DFT results

Within PBE, a neutral S-on-Te antisite in Si2TeS3 (C2) (36-atom cell) is found to have a mean outward shift of the defect site's first shell of neighbours of -0.150 Å and a largest shift of a host atom of 0.232 Å. Within r2SCAN, the neutral point defect Ti(Zr) (next to 6 Pt, 5 Si, 2 Ti and 2 Zr) in ordered Zr₀.₇₅Ti₀.₂₅PtSi (Pm) (24-atom cell) is found to have a mean outward shift of the defect site's first shell of neighbours of -0.023 Å and a largest shift of a host atom of 0.063 Å.